crystal & system & theory & remark & quadrupole coupling C_Q of ⁶⁷Zn [MHz] \\
\hline
a-InGaZnO₄ & Zn atom (bonded to 4 O; 3.93 Å from the defect) at an O vacancy holding two H (charge 0; as two H on metals; the missing O was bonded to 1 In and 2 Ga; nearest metals Ga at 2.0 Å, Ga at 2.0 Å, In at 2.4 Å, Zn at 2.9 Å and Zn at 3.0 Å) & HSE06 on r2SCAN geometries & such values missed their lab check; a learned potential made the glass & 28.4 \\
amorphous ternary oxide containing indium and zinc in a mole ratio of 1 to 3 & Zn atom (bonded to 4 O at 1.98 to 2.15 Å), defect-free, quenched sample 1 & LAK on r2SCAN geometries & such values missed their lab check; a learned potential made the glass & 17.2 \\